Computed values

CuSbTe in Pnma was studied in PET-OMAD-S (machine-learned potential), where its formation energy equals 0.00 eV per atom.